According to WC, rhombohedral TiCo (R3̄m, #166) (remark: doubtful: it includes the strain energy of another functional's geometry) has an energy relative to the P-6m2 structure of -55.35 meV/atom.
According to DFT (r2SCAN), HfZrGe2O8 (Pmmm) (remark: without LO-TO splitting) has a highest zone-center phonon frequency of 889 cm⁻¹.
At the DFT (LDA) level, tetragonal Ag₂SnCl₆ (P4/mnc, #128) shows a hole mass (harmonic mean over directions) of 2.391 m_e.
At the rev-vdW-DF2 level, perovskite-type rubidium niobate (Amm2, #38) (uniaxial strain ∥ [001]: +2.4%) shows a calculated smallest direct gap of 3.320 eV.
According to DFT-PBEsol, trigonal Ru₂Ni₅Ge₂Si₂ (P3m1, #156) has a formation energy of -0.3 eV per atom.
At the PW91 level, tetragonal Ta₄NbC₅ (I4/mmm, #139) shows a density of states within about 0.2 eV of the Fermi level of 0.327 states/eV per atom.
According to DFT-PBEsol, rhombohedral Ti₂Si₃C₅ (R3m, #160) (+1.6% axial strain along [11̄00] at fixed cross-section) (remark: doubtful) has a hole mass (harmonic mean over directions) of 1.413 m_e.
According to PBE+D3(BJ), hexagonal AlBNAs (P6̄m2, #187) has a volume of 15 Å³ per atom.
At the DFT (r2SCAN) level, cubic perovskite calcium zirconium trioxide (remark: doubtful) shows a hole mass (harmonic mean over directions) of 1.290 m_e.
According to DFT-PBEsol, tetragonal Sr₂Mn₂ZnBi₃ (I4mm, #107) has a net magnetic moment of 0.9 μB per atom.
According to PBE+D3(BJ), monoclinic InAl₃O₆ (Cm, #8) has a hole mass (harmonic mean over directions) of 2.551 m_e.
According to DFT-PBEsol, MnFe2Pt4Co5 (Pmmm) has a net magnetic moment of 1.5 μB per atom.